According to r2SCAN+rVV10, the reaction O-H* + AlMe2(OiPr) → O-AlMe(OiPr)* + CH4 (first ligand exchange) on hydroxylated monoclinic HfO2(001), with 7.6 bridging OH per nm² (1.06 nm² cell) (remark: charges from the smooth valence density) has a Bader charge of the reacting H atom at the transition state of 0.36 e, a Bader charge of the reacting Al atom at the transition state of 2.39 e and a Bader charge of the reacting C atom at the transition state of -0.55 e. At the r2SCAN+rVV10 level, the reaction O-H* + Si(nPr)(OMe)3 → O-Si(nPr)(OMe)2* + MeOH (first ligand exchange) on amorphous SiO2 with 4.1 OH per nm² (1.45 nm² cell) (remark: one patch of a glass that a learned potential made) shows a Bader charge of the reacting H atom at the transition state of 0.66 e and a Bader charge of the reacting Si atom at the transition state of 3.19 e.